With r2SCAN-L, we obtain for a neutral Ti vacancy in TiMo2Al2 (P4/mbm) (30-atom cell, from the pure elements) (remark: doubtful: it includes the strain energy of another functional's geometry) a formation energy E_f of 3.12 eV. With rVV10, we obtain for a V_Cd^× center in CdMg2O6Sn3 (Cm, no. 8) (48-atom cell, from the pure elements) a formation energy E_f of 3.93 eV. With MACE-MPA-0 (machine-learned potential), we obtain for a Zr_Cu^× center in CuPZr4 (P4/mcc, no. 124) (24-atom cell, from the pure elements) a formation energy E_f of 1.38 eV. Calculations on a V_Ga^× center (4-fold site) in ordered SrAu2In0.5Ga1.5 (P-4m2, no. 115) (30-atom cell, from the pure elements) with DFT-HSE06 (remark: doubtful: it includes the strain energy of another functional's geometry) yield a formation energy E_f of 1.05 eV. With DFT-PBEsol, we obtain for a V_Ta^× center in CuGaRhTa (F-43m, no. 216) (32-atom cell, from the pure elements) a formation energy E_f of 0.05 eV. With DFT-r2SCAN, we obtain for a neutral Nb vacancy in TaNbAl2 (P4/mmm) (32-atom cell, from the pure elements) a formation energy E_f of 1.96 eV. Calculations on a V_O^× center (site 1 of 3) in CO5Sc5 (C2/m, no. 12) (33-atom cell, from the pure elements) with DFT (LDA) (remark: doubtful: it includes the strain energy of another functional's geometry) yield a formation energy E_f of 7.23 eV. With DFT-r2SCAN, we obtain for a Lu_i^× center in F6Fr3Lu (I4/m, no. 87) (30-atom cell, from the pure elements) (remark: doubtful: it includes the strain energy of another functional's geometry) a formation energy E_f of 4.54 eV. Calculations on a V_Al^× center in AlNbO5Sr (C2/c, no. 15) (32-atom cell, from the pure elements) with r2SCAN+D3(BJ)-ATM yield a formation energy E_f of 12.71 eV. With DFT-PBEsol, we obtain for a V_O^× center (next to 2 Ti) in O9SnSr3Ti2 (P-3m1, no. 164) (30-atom cell, from the pure elements) (remark: doubtful) a formation energy E_f of 5.77 eV. Calculations on a V_Ta^× center in MnTa2 (I4/mmm, no. 139) (27-atom cell, Ta-rich) with PET-MAD-S 1.6 (machine-learned potential) yield a formation energy E_f of 3.23 eV. Calculations on a V_I^× center (site 2 of 2) in GeI2SeSr4 (P2/m, no. 10) (32-atom cell, from the pure elements) with DFT-r2SCAN yield a formation energy E_f of 4.00 eV. With SevenNet-l3i5 (machine-learned potential), we obtain for a Sn_i^× center in Ag2Mg2Sn2Sr (R-3m, no. 166) (28-atom cell, from the pure elements) a formation energy E_f of 0.96 eV. Calculations on a neutral Ti interstitial in Ti4N3 (Cmmm) (28-atom cell, N-rich) with DFT-PBEsol yield a formation energy E_f of 10.11 eV. Calculations on a V_Sc^× center in Ni4PdSc (F-43m, no. 216) (24-atom cell, from the pure elements) with MACE-MPA-0 (machine-learned potential) yield a formation energy E_f of 4.59 eV. With DFT-HSE06, we obtain for a V_Pt^× center (site 1 of 2) in NbPt3 (I4/mmm, no. 139) (36-atom cell, Pt-rich) (remark: doubtful: it includes the strain energy of another functional's geometry) a formation energy E_f of 1.78 eV. With r2SCAN+SOC, we obtain for a N_C^× center in C3NY8 (R-3m, no. 166) (24-atom cell, from the pure elements) a formation energy E_f of -2.34 eV. With r2SCAN+SOC, we obtain for a V_Al^× center (next to 8 Al and 4 Ta) in Al5CuTa2 (P4/mmm, no. 123) (32-atom cell, from the pure elements) a formation energy E_f of 3.09 eV. Calculations on a neutral Li-on-Na antisite in NaLiTa2S4 (P-3m1) (72-atom cell, from the pure elements) with MACE-MPA-0 (machine-learned potential) yield a formation energy E_f of -0.12 eV. With DFT-PBEsol, we obtain for a V_Bi^× center in BaBi2Pd4 (P42/mnm, no. 136) (28-atom cell, from the pure elements) a formation energy E_f of 1.45 eV. With PET-MAD-S 1.6 (machine-learned potential), we obtain for a V_Y^× center (12-fold site) in OY4 (Pm-3m, no. 221) (35-atom cell, Y-rich) a formation energy E_f of 1.26 eV. With DFT-PBEsol, we obtain for a neutral Hf-on-Ti antisite in HfTiMo2N4 (C2/m) (32-atom cell, from the pure elements) (remark: doubtful: it relaxed to a cell whose proportions differ from the given one's by over 8%) a formation energy E_f of 0.71 eV. Calculations on a C_i^× center in C4HfTa4V (P2/m, no. 10) (30-atom cell, from the pure elements) with DFT-r2SCAN yield a formation energy E_f of 0.25 eV. Calculations on a Se_i^× center in Cd6S2Se3Te (P3m1, no. 156) (48-atom cell, from the pure elements) with DFT-PBEsol yield a formation energy E_f of 1.40 eV. Calculations on an In_As^× center (site 2 of 3) in As5In6Sb (P-1, no. 2) (24-atom cell, from the pure elements) with DFT-r2SCAN (remark: doubtful: it includes the strain energy of another functional's geometry) yield a formation energy E_f of 0.65 eV. With DFT-r2SCAN, we obtain for a V_Pd^× center in Pd3Rh (Pm-3m, no. 221) (32-atom cell, Rh-rich) a formation energy E_f of 1.42 eV. Calculations on a V_Ta^× center (site 3 of 3) in C8Ta5Zr3 (C2/m, no. 12) (48-atom cell, from the pure elements) with PET-MAD-S 1.6 (machine-learned potential) yield a formation energy E_f of 6.99 eV. Calculations on a V_O^× center (site 3 of 4) in ordered Sn0.25Si0.75O2 (C2, no. 5) (24-atom cell, from the pure elements) with DFT-PBEsol yield a formation energy E_f of 3.58 eV. With DFT-PBEsol, we obtain for a Cu_Co^× center in Ag3Co2CuSn2 (R-3m, no. 166) (32-atom cell, from the pure elements) a formation energy E_f of -0.29 eV. Calculations on a neutral Ti vacancy (site 2 of 2) in WTi3O8 (Immm) (36-atom cell, from the pure elements) with DFT-HSE06 (remark: doubtful: it includes the strain energy of another functional's geometry) yield a formation energy E_f of 3.91 eV. With MS0, we obtain for a C_i^× center in C2Hf3Sb (P63/mmc, no. 194) (36-atom cell, from the pure elements) (remark: doubtful: it includes the strain energy of another functional's geometry) a formation energy E_f of 2.17 eV. With r2SCAN-L, we obtain for a V_Pd^× center (site 5 of 5) in AgHfPd14 (P4/mmm, no. 123) (32-atom cell, from the pure elements) (remark: doubtful: it includes the strain energy of another functional's geometry) a formation energy E_f of 1.19 eV.